The reaction O-H* + MoF6 → O-MoF5* + HF at a full inhibitor layer of butylphosphonic acid (bound by BuPO3H2 + OH* → PC4H10O3* + H2O; 3.4 per nm²) on amorphous SiO2 with 4.1 OH per nm² (1.45 nm² cell, gas at 10 Pa) was studied in transition-state theory on optB88-vdW//r²SCAN+rVV10 (remark: not checked against measurements; one patch of a glass that a learned potential made; the slab has a lower form; with estimated vibrations), where its log10 of the rate constant of the reaction from the adsorbed state in s⁻¹ (400 °C) equals -7.3. A Ga atom (neighbours O at 1.80, 1.84, 1.86 and 1.88 Å; nearest metal Zn at 3.15 Å; 2.41 Å from the defect) at interstitial H (charge +1; as a hydroxyl; nearest metals Ga at 2.4 Å, In at 2.6 Å, Zn at 3.2 Å, Zn at 3.4 Å and Ga at 3.8 Å) in low-density amorphous InGaZnO4 (5.24 g/cm³) was studied in LAK ΔSCF on r²SCAN geometries (remark: not checked against measurements; a learned potential made the glass; the structure isn't a minimum in HSE06; without the cell's charged background, about 0.2 eV higher per unit of positive charge), where its core-level Ga 2p binding-energy shift (relative to its element's mean in the defect-free film) equals 0.34 eV.